Simulation summary

| Formula | System | Functional | Remark | Net spin moment of the cell [μB] | Largest spin moment on one atom [μB] |
|---|---|---|---|---|---|
| naquite (iron monosilicide) | Ru at the Si position, 1 in 16 | r2SCAN meta-GGA | doubtful: the moment doesn't fit the electron count, so bands are partly filled on this k-mesh | 22.7 | 2.350 |